amorphous InGaZnO4 with a low mass density of 5.53 g cm⁻³, O atom (bonded to 1 In, 1 Ga and 1 Zn; to 2 In, 1 Ga and 1 Zn without the defect; 3.84 Å from the defect) at interstitial H (charge +1; as a hydroxyl; nearest metals Ga at 2.4 Å, In at 2.7 Å, Ga at 2.8 Å, Zn at 2.9 Å and Ga at 2.9 Å); LAK on r2SCAN geometries (remark: such values missed their lab check; a learned potential made the glass); ¹⁷O quadrupolar coupling constant C_Q 3.49 MHz